Calculated properties

Calculations on Cu adatom (single) on Cu(100), top layer Cu_3Cr in composition with RPBE (remark: the same calculation in r2SCAN+rVV10 missed its lab check on metal adatoms; the added element's arrangement is assumed) yield an atomic adsorption energy with respect to the isolated atom (negative means binding) of -2.562 eV.